Calculations on a neutral S vacancy (site 1 of 3) in HfPt2S3Se3 [P3m1] (36-atom cell) with r2SCAN+D3(BJ) yield a mean outward shift of the defect site's first shell of neighbours of 0.021 Å and a largest shift of a host atom of 0.052 Å. With r2SCAN+D3(BJ)+SOC, we obtain for the neutral point defect V_Mg (10-fold site) in BaMg8Al4 [I4/mmm] (52-atom cell) a density of states within about 0.4 eV of the Fermi level of 0.380 states/eV per atom. Calculations on the neutral point defect V_Si (site 1 of 2) in MgRh2Zn3Si2 [P3m1] (32-atom cell, from the pure elements) with r²SCAN yield a defect formation energy of 2.06 eV. Calculations on FeIrB [Fdd2] with r²SCAN yield an energy of formation of -0.19 eV per atom. Calculations on ScCr2Ga4 [I4/mmm] with MACE-MPA-0 (machine-learned potential) yield an energy of formation of -0.24 eV per atom. With SevenNet-l3i5 (machine-learned potential), we obtain for P substituting for Sb (site 2 of 4) in In5AlAs2Sb4 [P1] (1 in 12) a substitution energy of -0.37 eV. Calculations on the neutral point defect V_Ti in TiRhCu [I4mm] (27-atom cell) with TASK yield a density of states within about 0.4 eV of the Fermi level of 0.502 states/eV per atom. With GGA-PBEsol, we obtain for the (110) surface of MgTl2Cl4 [C2/m] (10.8 Å film) a calculated band gap of 3.55 eV. With GGA-PBEsol, we obtain for Cs3KLi2Sb2 [Pm] (remark: doubtful) a hole mass (harmonic mean over directions) of 2.913 m_e. With r2SCAN+SOC, we obtain for the point defect Cd_In in BaAu2InBi [I-4m2] (1 in 5) a substitution energy of 0.17 eV. With HSE06, we obtain for a Li2YO6I(11-20) slab [R-3] (7.7 Å film) a mean distance to the nearest neighbour of 1.856 Å, a distance between the film's outermost nuclei of 7.242 Å and a shortest distance between two atoms of 1.776 Å. With GGA-PBEsol, we obtain for the neutral point defect H_i in HfTa3C2 [P6_3/mmc] (48-atom cell) a density of states within about 0.4 eV of the Fermi level of 0.550 states/eV per atom. Calculations on In2AlGa3P6 [Cm] with PET-OMAD-S (machine-learned potential) yield a shear modulus (Hill average) of 34.01 GPa, a Young's modulus (Hill average) of 87.32 GPa, a highest zone-centre vibration of the computed cell of 445.9 cm⁻¹, an energy of mixing from InGa2P3 and InAl2P3 in the C2/m structure of -1.755 meV/atom, a Poisson's ratio (Hill average) of 0.284 and a Vickers hardness (empirical estimate) of 5.135 GPa. With BEEF-vdW, we obtain for HfWC [P31m] a density of states within about 0.4 eV of the Fermi level of 0.480 states/eV per atom. With rev-vdW-DF2, we obtain for a thin film exposing the (110) face of IrRhZnSn (about 9 Å thick) a work function of 5.04 eV. Calculations on a monoclinic ruthenium tetraphosphide(010) slab (7.0 Å film) with r²SCAN yield a calculated smallest direct gap of 0.296 eV. In the lab, bulk RuP4 (r, CdP4 type, P21/c) shows a band gap of 0.38 eV (powder, 300 to 500 K, thermal gap, twice the resistivity activation energy, resistivity vs temperature). With r2SCAN+rVV10, we obtain for pentatitanium trisilicide (Ti5Si3) [I4/mcm] a density of states within about 0.4 eV of the Fermi level of 0.981 states/eV per atom. With GGA-PBEsol, we obtain for Pd2AuAgSn4 [P-3m1] (remark: without LO-TO splitting) a top optical phonon of 193 cm⁻¹. With GGA-PBEsol, we obtain for KFeAgF6 [C2] (remark: doubtful: two programs disagree under PBEsol) a calculated widest gap near the Fermi level of 0.433 eV. Calculations on KHfO3 [C2/m] with RS-DDH yield a calculated band gap of 6.61 eV. With LAK, we obtain for a BeSiSb2(110) slab [I-42d] (10.2 Å film) (remark: doubtful: it includes the strain energy of another functional's geometry) a surface energy of 0.85 J/m². With optB88-vdW, we obtain for CuAg3TiTe4 [I222] (remark: doubtful: it includes the strain energy of another functional's geometry) an energy of mixing from Cu4TiTe4 and Ag4TiTe4 in the I-42m structure of -13.49 meV/atom. Calculations on the neutral point defect Ni_Si (next to 5 Ni, 2 Ru and 6 Si) in RuNi3Si4 [R3] (32-atom cell, from the pure elements) with GGA-PBEsol yield a defect formation energy of 0.00 eV. Calculations on a Li2CeN2(10-11) slab [P-3m1] (8.0 Å film) with HSE06 yield a surface energy of 0.73 J/m².